Simulation summary

| Compound | Case | Method | d_TS(Si–Cl) of the bond formed in the reaction [Å] | d_TS(H–Si) of the bond formed in the reaction [Å] | d_TS(Cl–Si) of the bond cleaved in the reaction [Å] | d_TS(Si–H) of the bond cleaved in the reaction [Å] | Lower bound on the imaginary frequency along the reaction coordinate at the transition state [cm^-1] | Zero-point correction to the activation energy measured from the separated reactants [eV] |
|---|---|---|---|---|---|---|---|---|
| Si(100)-(2×1), with one Cl on each dimer atom | reaction Cl* + SiH3Me → H* + SiH2MeCl (SiH3Me = methylsilane), 1.18 nm² cell | r2SCAN+rVV10 | 2.48 | 1.60 | 2.41 | 1.74 | 277 | 0.01 |